An atomically thin sheet of Sn$_{3}$ZnO$_{4}$ (I4mm) (2-layer slab) was studied in r2SCAN+D3(BJ)-ATM, where its calculated direct band gap equals 2.281 eV.